{"formula": "RhPb2", "sg": "No. 140", "xc": "r²SCAN", "E_f [eV atom⁻¹]": -0.10}
{"formula": "Cs2TcI4Cl2", "sg": "No. 139", "xc": "r2SCAN+rVV10", "E_f [eV atom⁻¹]": -1.24}
{"formula": "ReRu4B5", "sg": "Amm2", "xc": "r²SCAN", "E_f [eV atom⁻¹]": -0.32}
{"formula": "tetragonal Rh2MnSb", "xc": "r²SCAN", "E_f [eV atom⁻¹]": -0.50}